[HSE06 on r2SCAN geometries] non-crystalline In–Ga–Zn oxide with [In]:[Ga]:[Zn] = 5:1:6, Zn atom (bonded to 4 O; to 5 O without the defect; 3.97 Å from the defect) at an O vacancy holding one H (charge +1; as H on metal; the missing O was bonded to 1 In, 1 Ga and 2 Zn; nearest metals Zn at 1.9 Å, In at 2.0 Å, Ga at 2.9 Å, Zn at 3.5 Å and Zn at 3.6 Å) (remark: such values missed their lab check; a learned potential made the glass; includes a lasting rearrangement of the glass): quadrupole coupling C_Q of ⁶⁷Zn = 26.3 MHz
[HSE06 (relaxed in HSE06)] one added water molecule (whole or as two hydroxyls) in amorphous In-Ga-Zn oxide (In:Ga:Zn = 10:1:1) (remark: a learned potential made the glass; not checked against measurements, and a related check on crystals missed): standard deviation over sites beside voids of the energy as two hydroxyls less that as the whole molecule = 0.37 eV
[r2SCAN+rVV10] OH-terminated m-HfO₂(1̄11) (terminal OH: 2.3 nm⁻², bridging OH: 2.3 nm⁻²), C atom (bonded to 2 H and 2 C; C-C 1.52 to 1.53 Å) of intact adsorbed BuPO3H2, adsorption density 0.76 nm⁻² (remark: at best metastable, as a reacted form is lower): shortest bond length C-H = 1.09 Å, longest bond length C-H = 1.10 Å, height above the adsorbate-free surface's top heavy atom = 2.2 Å
[r²SCAN] Sb at the Σ9 (221)[1-10] symmetric tilt grain boundary in fcc Cu, substituting for Cu 0.5 Å from the boundary plane, one solute atom per 0.77 nm² (remark: this method missed its lab check): segregation energy from a substitutional site in bulk Cu (negative if bound) = -0.35 eV
[PBE0-D3(BJ)//ωB97X-D3(BJ)] gas-phase ion-pair formation e⁻ + Mn(EtCp)2 → Mn(EtCp)⁺ + EtCp⁻ + e⁻ (remark: not checked against measurements; a ground state's spin is unsure): thermochemical threshold energy at 0 K = 7.47 eV
[r2SCAN+rVV10] bare W(110) surface, reaction MoF6 → MoF5* + F* at a full inhibitor layer of acetylacetone (enol) (bound by Hacac → C5H7O2* + ½ H2; 2.7 per nm²), less one molecule per cell,, slab cell with a surface area of 1.48 nm² (remark: not checked against measurements): reaction energy (from the separated reactants to the adsorbed products) = -4.95 eV
[DD-PBE0 on HSE06 geometries] anatase TiO2 in I41/amd, Cu on Ti's site, charge +1, spin 2, about Cs symmetry, nucleus: Cu with 6 O at 1.94 to 2.04 Å, part of the defect and with the most spin (remark: a lower, rearranged state exists): net spin on the atom (in its Voronoi cell) = 1.039 electrons
[transition-state theory on r2SCAN+rVV10] dried amorphous SiO2, with strained, exposed Si and 1.4 free OH per nm², reaction Si3H8 → SiH2(SiH3)* + SiH3* (opening one of the surface's Si-O bonds), 1.45 nm² cell, gas at 10 Pa (remark: this method missed its lab check on sticking probabilities; one patch of a glass that a learned potential made; the slab has a lower form; with estimated vibrations): log10 of the prefactor of the reaction from the adsorbed state in s⁻¹ (250 °C) = 11.6, log10 of the rate constant of the reaction from the adsorbed state in s⁻¹ (250 °C) = 0.7
[r²SCAN] 4H-SiC in P63mc, interstitial N next to interstitial N, 4H polytype, charge -2, Cs symmetry, local vibrational mode: the 4th highest of 6 found about its light atoms, mostly of atoms other than the defect's N and N (remark: further local modes may be missing): share of the mode's kinetic energy (on a C 1.44 Å from the defect's N) = 0.65, share of the mode's kinetic energy (on a nearby Si, the higher in share of 2 such) = 0.08, share of the mode's kinetic energy (on a nearby Si, the lower in share of 2 such) = 0.07, share of the mode's kinetic energy (on the other of the defect's two N) = 0.06, share of the mode's kinetic energy (on a nearby C) = 0.03
[r2SCAN+rVV10] a 6-atom Ru cluster on Si(111), with one CH3 on each top Si atom, lowest form found, unreacted with the surface (remark: this method missed its lab check): energy per atom relative to the bulk metal = 3.21 eV, binding energy per atom against free atoms (positive if bound) = 3.46 eV
[r2SCAN+rVV10//rev-vdW-DF2] an adlayer of atomic Si on Ni/Si-terminated NiSi(010) (axes b < a < c), 1.16 nm² cell (remark: not checked against measurements; at best metastable in rev-vdW-DF2): mean formation energy per adsorbate (15.6 per nm², against SiH4(g) and H2(g)) = -0.26 eV, mean formation energy per adsorbate (17.3 per nm², against SiH4(g) and H2(g)) = -0.06 eV
[transition-state theory on rev-vdW-DF2//r2SCAN+rVV10] bare Mo(110) surface, reaction MoCl5 → MoCl4* + Cl* at a full inhibitor layer of benzaldehyde (bound by benzaldehyde → C7H5O* + ½ H2; 2.0 per nm²), less one molecule per cell,, 1.54 nm² supercell, gas pressure 10 Pa (remark: not checked against measurements; an upper limit; other bonds change too; with estimated vibrations): log10 of the net rate per site in s⁻¹, ignoring competing reactions (250 °C) = 4.1, log10 of the net rate per site in s⁻¹, ignoring competing reactions (400 °C) = 4.1, log10 of the net rate per site in s⁻¹, ignoring competing reactions (550 °C) = 4.0
[r²SCAN] polar orthorhombic HfO₂ (space group 29) with cation-site Dy at 12.5% and compensating O vacancies on 3.12% of the O sublattice, no applied stress, one SQS realization with cell contents Hf₂₈Dy₄O₆₂ (remark: not checked against measurements): mean optical permittivity = 4.58
[DD-r2SCAN] β-Si3N4 in P63/m, Ge on N's site, on the N site with 3 Si neighbours at a mean 1.74 Å, net spin 1 μB at charge -2 and 0 μB at charge -3 (remark: it has rearranged away from the named sites; one charge is never the lowest (negative U)): transition level above valence band (-2/-3) = 5.83 eV, transition level below conduction band (-2/-3) = 1.12 eV
[HSE06 on r2SCAN geometries] indium zinc oxide (amorphous, 1 In per 1 Zn), In atom (bonded to 5 O at 2.06 to 2.24 Å), defect-free, melt-quenched sample 2 (remark: such values missed their lab check, which had only other elements; a learned potential made the glass): quadrupole coupling C_Q of ¹¹⁵In = 308 MHz
[LC-ωPBE-D3(BJ)/SMD//B3LYP-D4] the aqueous reaction CH3C(O)OOH + SiH(GeH3)2(SiH3) → CH3COOH + SiH(GeH3)(SiH3)(OGeH3), undissociated molecules at 1 mol/L in pure water, no explicit solvent (remark: checked against only a few measurements): Gibbs energy of reaction at 25 °C = -404.3 kJ/mol
[DLPNO-CCSD(T)/CBS//B3LYP-D4 plus ωB97M-V/SMD solvation] Si–Si bond rupture in aqueous medium with HF₂⁻ as the etching species (silicon represented by the cluster Si(SiH₃)₂(OH)–SiH₃), 1 further explicit water, etchant at 1 mol/L, associative path (remark: this method missed its lab check; in ωB97M-V/SMD it lies below a neighboring minimum, so is no barrier from that side; with so few waters the separated reactants lie too high, so the etchant seems too reactive): Gibbs energy of the third transition state relative to the separated reactants (H transfer, 25 °C) = 65.4 kJ/mol
[r²SCAN] corundum (Al₂O₃), nitrogen interstitial, lowest-energy structure taken separately for each charge (remark: the same atoms are lower as another defect; a doubtful state; not checked against measurements): relaxation volume (charge -3, Fermi level at the valence band top) = 18.4 Å³, relaxation volume (charge -3, Fermi level at the conduction band bottom) = -5.5 Å³, slope of the formation energy with tensile biaxial strain in the (001) plane (charge -3, Fermi level at the valence band top) = -769 meV/%, slope of the formation energy with tensile strain under uniaxial stress along [100] (charge -3, Fermi level at the valence band top, minimum over orientations) = -296 meV/%, slope of the formation energy with tensile strain under uniaxial stress along [100] (charge -3, Fermi level at the valence band top, maximum over orientations) = -241 meV/%
[DD-RSH-CAM] m-ZrO₂, rhenium replacing zirconium: distance from the Re atom to its nearest neighbour, O (charge +3) = 1.76 Å, displacement of the Re atom from the lattice site (charge +3) = 0.06 Å, distance from the Re atom to its nearest neighbour, O (charge +2) = 1.83 Å, displacement of the Re atom from the lattice site (charge +2) = 0.05 Å, distance from the Re atom to its nearest neighbour, O (charge +1) = 1.94 Å, displacement of the Re atom from the lattice site (charge +1) = 0.04 Å
[DFT-LDA] antipolar orthorhombic (Pbca) HfO2 with Sc on 6.25% of the cation sites and compensating vacancies on 1.56% of the O sites, stress-free, one quasi-random Hf30Sc2O63 cell (remark: not checked against measurements): calculated band gap (counting any defect levels) = 3.54 eV
[PBEsol ΔSCF on r2SCAN+rVV10 geometries] Ru(0001) surface with a 1/4 ML p(2×2) oxygen adlayer in hcp hollow sites, Cl atom (bonded to B, and to 2 Ru of the surface) of intact adsorbed BCl3, adsorption density 0.99 nm⁻² (remark: its lab check passed, but had no case like this; at best metastable, as a reacted form is lower): core-level Cl 2p3/2 binding energy (from the Fermi level, calibrated to one measured line) = 199.14 eV
[ωB97M-V//ωB97X-D3(BJ)] Co(CH₂CHCH₂)(CO)₃ + Si₂H₆ → CoH(CO)₃ + CH₂CHCH₂SiH₂SiH₃ (gas-phase ligand exchange) (remark: not checked against measurements): reaction enthalpy at 298 K = 64.8 kJ/mol, Gibbs energy of reaction at 100 °C and 1 bar = 48.6 kJ/mol, Gibbs energy of reaction at 200 °C and 1 bar = 44.5 kJ/mol, Gibbs energy of reaction at 300 °C and 1 bar = 40.5 kJ/mol, Gibbs energy of reaction at 400 °C and 1 bar = 36.4 kJ/mol
[HSE] GaP, aluminum interstitial, at the lowest point of the migration energy curve (remark: a rival form or path lies close; not checked against measurements): relaxation volume (charge +1, Fermi level at the valence band top) = 18.7 Å³, relaxation volume (charge +1, Fermi level at the conduction band bottom) = 15.5 Å³
[r²SCAN] low-density non-crystalline InGaZnO₄ (mass density 5.53 g/cm³), In atom (neighbours O at 2.03, 2.15, 2.15 and 2.31 Å; H at 1.81 Å; nearest metal Zn at 3.16 Å; 1.81 Å from the defect) at an O vacancy holding two H (charge 0; as two H on metals; the missing O was bonded to 2 In and 2 Zn; nearest metals In at 2.0 Å, Zn at 2.2 Å, In at 2.3 Å, Zn at 2.5 Å and Zn at 3.5 Å) (remark: such values missed their lab check, which had only other elements; a learned potential made the glass): quadrupole coupling C_Q of ¹¹⁵In = -236 MHz, field-gradient asymmetry η = 0.67